## theta-Al2O3, vacant Al site (Va_Al), 4-fold O-coordinated Al site, mean distance 1.77 Å, total magnetic moment 3 μB for q = +2 and 2 μB for q = +1
DD-r2SCAN results
remark: the same atoms are lower as another defect; the spin is unsure; such values missed their lab check
relaxation energy (charge +2, from the geometry of charge +1): 1.46 eV
Huang Rhys factor (charge +2, from the geometry of charge +1): 24
effective phonon energy (charge +2, along the +2/+1 configuration coordinate): 53 meV
relaxation energy (charge +1, from the geometry of charge +2): 1.82 eV
Huang Rhys factor (charge +1, from the geometry of charge +2): 29
effective phonon energy (charge +1, along the +2/+1 configuration coordinate): 57 meV